At the r2SCAN with HSE06 band edges level, nickel substituting for lanthanum in LaSeF (space group P63/mmc, No. 194) (in the growth that favours it most) shows a defect formation energy with E_F halfway between the VBM and CBM of 2.90 eV.